Computed values

PBEsol gives BaCaCd2Bi4 (Imma) a formation energy from the elements of -0.49 eV atom⁻¹.
r²SCAN gives BiBr3 (R-3) a CBM effective mass of 0.76 m_e.
LDA gives CrVZrN3 (P3m1) (ε_biax = +1.5% in the (0001) plane, all other strains zero) a DOS within ~0.2 eV of E_F of 0.553 states/eV per atom, a spin polarization near the Fermi level of 0.13 %, a largest atomic spin magnetic moment of 1.814 μB, a MAE per atom (> 0 for easy axis) of 0.000 meV/atom, a magnetocrystalline anisotropy constant K (K > 0 for an easy axis) of -0.003 MJ/m³ and an atomic orbital magnetic moment (most magnetic element) of -0.021 μB.
PBEsol predicts that Fe3Sn2Ge (P6/mmm) (spins parallel) has an atomic volume of 16.2 Å³ per atom.
r²SCAN predicts that Sc4AuAg2Al (R-3m) has a theoretical E_g of 0.00 eV.
In experiments on unstrained ScP (Fm-3m), the density is 3.28 g/cm³ (X-ray). r²SCAN gives ScP (P-6m2) (-3% [11-20] uniaxial strain) a unit-cell parameter c of 3.356 angstrom, a volumetric mass density of 3.266 g/cm³, an average nearest-neighbor distance of 2.684 angstrom, a minimum first-shell coordination distance d_min of P of 2.684 angstrom, a maximum first-shell P–neighbour separation r_max of 2.707 angstrom and an average transverse strain of 0.670 %.
r²SCAN gives Li2MgY3S6 (C2/m) (strained +0.75% in shear between [001] and [010]) a DOS within ~0.4 eV of E_F of 0.228 states/eV per atom, a strain energy per atom of 0.131 meV/atom and a shearing stress of 0.279 GPa.
vdW-DF2 gives C4Br2F6Te (C2/c) (pressurized to 6 GPa) a CBM effective mass of 3.20 m_e.
r²SCAN gives Hf3WSi2C6 (P3m1) a volumetric mass density of 8.692 g/cm³, an average nearest-neighbor distance of 2.013 angstrom, a unit-cell parameter a of 3.327 angstrom, a unit-cell parameter c of 16.89 angstrom and a mean Hf-site bond distance (CN = 4) of 2.125 angstrom.
Stillinger-Weber (force field) gives Cd3Hg5Se4Te4 (R3m) a softest optical mode frequency at q = 0 (negative if unstable) of 17.11 1/cm.
PBEsol predicts that GaAl5As6 (Pmm2) (pressurized to 1 GPa) has a softest optical mode frequency at q = 0 (negative if unstable) of 60.15 1/cm.
r²SCAN predicts that TaRhAl5 (P4/mmm) (with the lattice vectors of ZrRhAl5) has an average nearest-neighbor distance of 2.620 angstrom and a mean Ta-site bond distance (CN = 12) of 2.893 angstrom.
In experiments on ZnSe (phase not stated), the hole mass is 0.6 m_e (300 K, zincblende and wurtzite not distinguished). MGGAC gives wurtzite ZnSe (P63mc) an orientationally averaged effective hole mass (harmonic average) of 0.394 m_e.
BLYP predicts that Ca2Pd2Zn (Immm) has an atomic volume of 22.5 Å³ per atom.
SevenNet-l3i5 (machine-learned potential) predicts that Ca8Li6AlCd (Cmmm) has a G_VRH of 8.49 GPa, a Young's modulus (Voigt–Reuss–Hill average) of 22.41 GPa, a Voigt-Reuss-Hill Poisson ratio ν_VRH of 0.320, a longitudinal sound velocity v_l (polycrystalline) of 4.280 km/s, an isotropic aggregate V_S of 2.204 km/s and a θ_D^el of 237.0 K.
PET-OMat-S (machine-learned potential) gives full-Heusler TiFe2Si an atomic volume of 11.5 Å³ per atom.